DFT results

Compound, Symmetry, Theory, Result
hexagonal gadolinium indate, -, r2SCAN, lowest optical phonon frequency ω_opt(Γ) 64 cm^-1
LiNb2O5, Cmcm, r2SCAN, formation energy per atom -2.75 eV/atom
CsSb2S4, "P-1, no. 2", HSE06 with spin-orbit coupling, difference between the direct and fundamental band gaps (HSE06+SOC) 0.39 eV; decrease in the HSE06 bandgap on including SOC 0.01 eV
SmPdGe, "Pnma, no. 62", anisotropic Eliashberg theory in r2SCAN, Tc within anisotropic Migdal-Eliashberg theory at the r2SCAN level 3.0 K